Computed values

| crystal | symmetry | case | functional | remark | result |
|---|---|---|---|---|---|
| HfZrC2 | P4/mmm, no. 123 | - | r²SCAN | - | DOS within ~0.4 eV of E_F 0.129 states/eV per atom; G_Hill 183.1 GPa; VRH Young's modulus 437.3 GPa; ΔE_mix vs. Fm-3m HfC and Fm-3m ZrC 4.487 meV atom⁻¹ |
| A15 V3Co | - | Ga_Co, with 25% gallium | PBE | - | DOS within ~0.4 eV of E_F 1.128 states/eV per atom |
| TaCuAl | Amm2, no. 38 | V_Ta^{0} (next to 5 Al, 7 Cu and 4 Ta), 36-atom simulation cell | r²SCAN | - | DOS within ~0.4 eV of E_F 0.500 states/eV per atom |
| HfZr7N8 | C2/m, no. 12 | Bi_Zr (site 2 of 4), site fraction 1/14 | PBE | - | DOS within ~0.4 eV of E_F 0.346 states/eV per atom |
| CoNiH2 | P4/mmm, no. 123 | - | AM05 | - | DOS within ~0.4 eV of E_F 0.759 states/eV per atom; spin polarization near the Fermi level -56.77 %; maximum spin magnetic moment on a single atom 1.002 μ_B |
| Au5CuSn6 | P-3m1, no. 164 | - | PBE | - | DOS within ~0.4 eV of E_F 0.359 states/eV per atom |
| orthorhombic PtSi | - | - | SCAN | - | DOS within ~0.4 eV of E_F 0.244 states/eV per atom |
| Zr3Ti4PdSi8 | Pm, no. 6 | - | LDA | - | DOS within ~0.4 eV of E_F 0.543 states/eV per atom |
| Ba3Al3SiGe2 | R32, no. 155 | - | PBE | - | DOS within ~0.4 eV of E_F 0.528 states/eV per atom; ΔE_mix vs. P-6m2 BaAlGe and P-6m2 BaAlSi -0.044 meV atom⁻¹ |
| TiSnSe4 | P-3m1, no. 164 | Ti_i^{0}, 24-atom simulation cell | PBE+D3(BJ) | - | DOS within ~0.4 eV of E_F 0.431 states/eV per atom |
| CsCl-type CaHg | Pm-3m | - | PBEsol | - | DOS within ~0.4 eV of E_F 0.587 states/eV per atom; Drude plasma energy ħω_p averaged over directions 6.396 eV; ρ_0λ averaged over transport directions 10.63 10⁻¹⁶ Ω m² |
| MoAlB | C2/c, no. 15 | Pb_Al, site fraction 1/10 | PBEsol | - | DOS within ~0.4 eV of E_F 0.263 states/eV per atom |
| PdPtTe4 | C2/m, no. 12 | - | PBE | - | DOS within ~0.4 eV of E_F 0.445 states/eV per atom; Drude plasma energy ħω_p averaged over directions 4.513 eV; ρ_0λ averaged over transport directions 17.22 10⁻¹⁶ Ω m²; ΔE_mix vs. P-3m1 PdTe2 and P-3m1 PtTe2 1.206 meV atom⁻¹ |
| Li3Cd | Fm-3m, no. 225 | Cd_Li^{0} (next to 8 Li), 32-atom simulation cell | PBEsol | - | DOS within ~0.4 eV of E_F 0.405 states/eV per atom |
| Pb2Si3Ge5 | I-4m2, no. 119 | - | PBE | - | DOS within ~0.4 eV of E_F 0.104 states/eV per atom |
| Si5C3Ge2 | Cm | Al substituting for Si (site 2 of 5), 1 in 15 | PBEsol | - | DOS within ~0.4 eV of E_F 0.184 states/eV per atom |
| four-layer hexagonal BaRuO3 | - | - | PBEsol | doubtful | DOS within ~0.4 eV of E_F 0.598 states/eV per atom |
| Zr3CN2 | P-3m1, no. 164 | V_C^{0}, 24-atom simulation cell | PBEsol | - | DOS within ~0.4 eV of E_F 0.301 states/eV per atom |
| Pt4GeSi | C2/m, no. 12 | - | r²SCAN | - | DOS within ~0.4 eV of E_F 0.245 states/eV per atom |
| RuNiAl2 | P4/mmm | under -3% of biaxial strain in the (001) plane | PBEsol | - | DOS within ~0.4 eV of E_F 0.400 states/eV per atom |
| Ba2CaOsO6 | Fm-3m | - | PBE | - | DOS within ~0.4 eV of E_F 0.388 states/eV per atom; spin polarization near the Fermi level 64.52 %; maximum spin magnetic moment on a single atom 1.279 μ_B |
| Ti4Pt3NiSi8 | Pm, no. 6 | V_Ti^{0} (next to 2 Pt and 6 Si), 32-atom simulation cell | r²SCAN | - | DOS within ~0.4 eV of E_F 0.519 states/eV per atom |
| ZrCr2N3 | Fmmm, no. 69 | - | WC | - | DOS within ~0.4 eV of E_F 0.332 states/eV per atom; maximum spin magnetic moment on a single atom 2.526 μ_B |
| RuIr2NiAl4 | R-3m | - | PBE | doubtful | DOS within ~0.4 eV of E_F 0.390 states/eV per atom |
| NbSi5C6 | P3m1, no. 156 | - | PBE | - | DOS within ~0.4 eV of E_F 0.197 states/eV per atom |
| Ge7C | P-43m | - | PBE | - | DOS within ~0.4 eV of E_F 0.123 states/eV per atom |
| Na5C3N6 | Im-3m, no. 229 | P_C, site fraction 1/6 | WC | doubtful | DOS within ~0.4 eV of E_F 0.212 states/eV per atom |
| Pt5TlSi | P4/mmm, no. 123 | Pb_Tl, +2.25% biaxial strain in the (001) plane (indexed on the ordered cell), 1 in 4 | PBE | doubtful | DOS within ~0.4 eV of E_F 0.398 states/eV per atom |
| NbW2 | P-3m1, no. 164 | - | PBE | - | DOS within ~0.4 eV of E_F 0.497 states/eV per atom |
| D022 NbAl3 | - | - | r²SCAN | - | DOS within ~0.4 eV of E_F 0.133 states/eV per atom |
| PtNi3Ge2Si2 | P4mm, no. 99 | at a (001) biaxial strain of -1% | PBE | - | DOS within ~0.4 eV of E_F 0.306 states/eV per atom |
| CoNiB2 | C2/m, no. 12 | Cu_Ni, site fraction 1/6 | PBE | - | DOS within ~0.4 eV of E_F 0.429 states/eV per atom |